Compound; Case; Method; Remark; Result
Ge (Fd-3m) with O on 0.781% of the Ge sites (3.4×10²⁰ cm⁻³); periodic array of neutral dopants, at the undoped r2SCAN lattice, site symmetry mm2, no spin-orbit coupling, conduction band edge taken at L; TASK on r2SCAN geometries; "not checked against measurements; another form is close in energy, and other methods may prefer it; its carriers are neither clearly free nor bound"; "energy of the Γ valley above the CBM (undoped) -0.077 eV; doping-induced change in the conduction valley offset EΓ − Ec -0.003 eV; energy separation of the Δ valley at 0.81 ΓX from the conduction band edge in the undoped material 0.439 eV; Δ-valley shift with respect to the CB edge due to doping (valley at 0.81 of Γ→X) 0.016 eV"
uncovered (111) face of copper; "surface Cu atom (bonded to 9 Cu, and to Si of the adsorbate; level with the adsorbate-free surface's top heavy atom) beside reacted SiH2Br2 (split into BrH2Si (on Cu) and Br (on Cu)), adsorbed at a surface density of 1.14 × 10¹⁴ per cm²"; r2SCAN ΔSCF on r2SCAN+rVV10 geometries; "its lab check passed, but had no case like this; other products may be lower"; "Cu 2p3/2 binding energy (referenced to the Fermi level, calibrated to one measured line) 933.07 eV; binding energy offset of the copper 2p3/2 photoemission peak from the substrate's own peak 0.27 eV; initial-state contribution to the Cu 2p3/2 core-level shift relative to the substrate peak 0.34 eV; Cu 2p3/2 final-state shift vs. the substrate line -0.07 eV"